Computed values

Q: What does PET-OMAD-S (machine-learned potential) give for Al2 N5 Sc2 Y1 (R3m)?
A: The average volume per atom is 10.6 Å^3/atom.

Q: What does HSEsol give for In3NAsSb (Cm)?
A: The density of states N(E) averaged over approximately E_F ± 0.4 eV is 0.147 states/eV per atom.

Q: What does rev-vdW-DF2 give for La2 S1 Te2 (R-3m) (biaxially strained by +3% in the (0001) plane, cell otherwise fixed)?
A: The direction-averaged hole mass m_h (harmonic mean) is 1.574 m0, the E(ε) − E(0) is 12.73 meV/atom and the average of the two in-plane principal stresses (tension taken as positive) is 1.863 GPa.

Q: What does r2SCAN+rVV10 give for Hg1 Pb3 Se2 Te2 (R3m) (remark: doubtful: it includes the strain energy of another functional's geometry)?
A: The formation energy from the elements is -0.44 eV per atom.